Calculations on BH₃* dissociation to BH₂* + H* at the (0001) surface of ruthenium with optB88-vdW//rev-vdW-DF2 (remark: the same calculation in rev-vdW-DF2 missed its lab check) yield a reaction barrier measured from the adsorbed reactant of 0.32 eV and a transition-state level on the energy profile, with the gas-phase reactant as zero of -2.44 eV.